First-principles data

formula & symmetry & system & method & remark & result \\
\hline
HfO2 & Pca21, orthorhombic & Si-H pair (Si_Hf–H_i), charge 0, spin 1/2, about C1 symmetry, nucleus: O with 1 Si at 1.66 Å and 2 Hf at 2.10 to 2.26 Å, 1.66 Å from the atom with the most spin & r2SCAN on HSE06 geometries & this charge is never the stable one; the electron may be partly the host's own; the sign means little, as η is near 1 & e²qQ/h for ¹⁷O -3.39 MHz \\
α-Al2O3 & R-3c & Se on O's site, charge +1, spin 1/2, about C2 symmetry, nucleus: O with 4 Al at 1.83 to 2.11 Å, 2.77 Å from the atom with the most spin, mean of 2 alike & r2SCAN on HSE06 geometries & this charge is never the stable one & e²qQ/h for ¹⁷O 2.34 MHz; integrated spin magnetization in the atom's Voronoi volume 0.015 electrons \\
monoclinic ZrO2 & - & Ga replacing Zr (GaZr), charge 0, spin 1/2, about C1 symmetry, nucleus: O with 3 Zr at 2.05 to 2.20 Å, 2.73 Å from the atom with the most spin & r2SCAN on HSE06 geometries & a lower, rearranged state exists; the sign means little, as η is near 1 & e²qQ/h for ¹⁷O -1.34 MHz \\